Simulation summary

TiPt2 (space group Immm) by r²SCAN+SOC → DOS within ~0.2 eV of E<sub>F</sub> 0.574 states/eV per atom, ⟨v<sub>F</sub>⟩ 4.314 10⁵ m/s
La<sub>2</sub>CaP, (11-20)-cut slab, about 8 Å thick (on the ordered crystal's own axes), with Mg for the outermost Ca by DFT-PBEsol → DOS within ~0.2 eV of E<sub>F</sub> 1.319 states/eV per atom
In<sub>2</sub>Te, (100)-cut slab, about 9 Å thick, with Ag for the outermost In by SOGGA → DOS within ~0.2 eV of E<sub>F</sub> 0.527 states/eV per atom
NiCo<sub>2</sub>Fe<sub>2</sub>(110) surface (space group I4mm), 6.9 Å film by DFT-PBEsol → DOS within ~0.2 eV of E<sub>F</sub> 1.161 states/eV per atom, spin polarisation in the vicinity of the Fermi level -62.99 %, maximum spin magnetic moment on a single atom 2.921 Bohr magnetons
AlCu<sub>5</sub>AgPt(11-20) surface (space group R3m), 8.3 Å film by vdW-DF-C09 → DOS within ~0.2 eV of E<sub>F</sub> 0.402 states/eV per atom
GaMgAs(001) surface (space group C2), 15.0 Å film by HISS+SOC (remark: doubtful: the cell's symmetry or starting geometry may have kept it from a lower structure) → DOS within ~0.2 eV of E<sub>F</sub> 0.033 states/eV per atom
TiCoPtGa (space group I-4m2), (100) surface, 3.9 Å film by DFT-PBEsol → DOS within ~0.2 eV of E<sub>F</sub> 0.544 states/eV per atom
L21 SnCuRh<sub>2</sub>(110) surface, 4.3 Å film by DFT-HSE06 → DOS within ~0.2 eV of E<sub>F</sub> 0.488 states/eV per atom
HfTiN (space group P3m1), (11-20) surface, 15.5 Å film by DFT-r2SCAN → DOS within ~0.2 eV of E<sub>F</sub> 0.718 states/eV per atom
Ni<sub>3</sub>Ge<sub>2</sub>(0001) surface (space group R-3m), 18.3 Å film by TASK → DOS within ~0.2 eV of E<sub>F</sub> 0.532 states/eV per atom
Ni<sub>2</sub>YSb<sub>2</sub>(100) surface (space group P4/nmm), 6.5 Å film by DFT-r2SCAN (remark: doubtful) → DOS within ~0.2 eV of E<sub>F</sub> 0.522 states/eV per atom
ZnRh<sub>2</sub>Y<sub>2</sub>(010) surface (space group C2/c), 5.3 Å film by DFT-HSE06 → DOS within ~0.2 eV of E<sub>F</sub> 0.517 states/eV per atom